AuCa2Cu3 [Cm] | r²SCAN | atomic volume: 19.2 A^3/atom